Calculated properties

rev-vdW-DF2//r2SCAN+rVV10 gives the reaction O-H* + Zr(NMe2)4 → O-Zr(NMe2)3* + HNMe2 (first ligand exchange) on amorphous SiO2 with 4.1 × 10¹⁴ OH groups/cm² (cell area 1.45 nm²) (remark: r2SCAN+rVV10 missed its lab check on barriers; a higher saddle may lie on the way; a lower path may exist; one patch of a glass that a learned potential made; other bonds change too; the saddle covers only a later part of the step) an activation barrier (from the start of the path) of 0.29 eV, a transition-state energy (relative to the separated reactants) of -2.11 eV and an overall barrier (largest rise from any state to a later one, desorption included) of 0.89 eV.
r2SCAN+rVV10 predicts that the etch step (*GeH)(*Si)2Si(OH) + HF(g) → (*GeH)(*Si)2SiF + H2O(g) (HF replacing OH) on slab of Si0.5Ge0.5(100) with OH and H bonded to the Si and Ge atoms of each dimer, respectively, on alternating sides of the row (Si site with initial bond lengths Si–O 1.66 Å, Si–Si 2.35 and 2.36 Å, Si–Ge 2.47 Å, cleavage of the 1.66 Å bond, 1.22 nm² surface cell) (remark: this method missed its lab check on barriers; one random arrangement of the alloy) has an activation barrier (from the adsorbed state) of 1.13 eV, a transition-state energy (relative to the separated reactants) of 0.42 eV and a reverse barrier (from the adsorbed products) of 1.29 eV.
rev-vdW-DF2//r2SCAN+rVV10 gives the reaction N-H* + SiH2(NMe2)2 → N-SiH2(NMe2)* + HNMe2 (first ligand exchange) on β-Si3N4(0001) with 6.0 NH2 and 6.0 NH per nm² (1.50 nm² cell) (remark: r2SCAN+rVV10 missed its lab check on barriers; a higher saddle may lie on the way) an activation barrier (from the adsorbed state) of 1.08 eV, a transition-state energy (relative to the separated reactants) of 0.61 eV, a reverse barrier (from the adsorbed products) of 1.14 eV and an overall barrier (largest rise from any state to a later one, desorption included) of 1.08 eV.
r2SCAN+rVV10 predicts that the etch step F(g) → F (on its neighbour Si), with the surface's Si-Si parted (the first reaction of F• near the Si-Si back bond of (*Si)2(*SiH)SiF) on dimer-reconstructed Si(100)-(2×1) surface with each dimer atom capped by one H (1.18 nm² supercell) (remark: this method missed its lab check on barriers; another bond may react more easily; no saddle was found; semilocal DFT tends to lower or remove radicals' barriers) has an activation barrier (from the start of the path) of 0.00 eV.
r2SCAN+rVV10 gives the reaction AlCH3(g) + H* → AlH(CH3)* (insertion in a surface bond) at a surface Ga atom on GaN (0001) face covered with adsorbed hydrogen (θ_H = 0.75 ML, cell area 1.05 nm²) (remark: not checked against measurements; a higher saddle may lie on the way; a lower path may exist) an activation barrier (from the adsorbed state) of 2.63 eV, a transition-state energy (relative to the separated reactants) of -0.39 eV and a reverse barrier of 2.14 eV.
PBE0-D3(BJ) on r2SCAN+rVV10 geometries predicts that the reaction La-O + H2 → La-H + H-O of one molecule with one La-O bond in LaAlO3 glass (for cleavage of one typical La–O bond of length 2.5 Å, La center bound to 8 O, departing O bound to 1 Al and 3 La, angles at O of 92°, 98° and 104° to the bond) (remark: barely checked against measurements; a learned potential made the glass; other bonds change too; probably about 0.2 eV too low, to judge by coupled cluster on molecules; the search is unsure in glasses with a metal; includes the molecule's move from another atom, where it may react more easily; leaves out any barrier to the bond's final parting) has an activation barrier (from the molecule's lowest state beside the bond) of 0.69 eV.
RPBE//r2SCAN+rVV10 gives the reaction Zn(CH3)2(g) → ZnCH3* + CH3* (dissociative adsorption) at two atoms of one trimer (bare As and bare As) on bare GaAs(111)B surface in its (2×2) phase (1.66 nm² supercell) (remark: r2SCAN+rVV10 missed its lab check on barriers) an activation barrier (from the adsorbed state) of 1.12 eV, a transition-state energy (relative to the separated reactants) of 1.61 eV, a reverse barrier of 1.48 eV and an overall barrier (largest rise from any state to a later one) of 1.61 eV.
HSE06-D3(BJ)//r2SCAN+rVV10 predicts that the reaction N-AlEt2* + NH2 → N-AlEt(CH2CH2)* + NH3 (hydrogen abstraction by a radical; following N-H* + AlEt3 → N-AlEt2* + C2H6; the grafted Al is bonded to one N and one NH2 of the surface) on (10-10) surface of AlN with one NH2 group on each outermost aluminum atom and one hydrogen atom on each outermost nitrogen atom (cell area 0.93 nm²) (remark: not checked against measurements) has an activation barrier (from the adsorbed state) of 0.35 eV, a transition-state energy (relative to the separated reactants) of -0.02 eV, a reverse barrier (from the adsorbed products) of 1.07 eV and an overall barrier (largest rise from any state to a later one, desorption included) of 0.44 eV.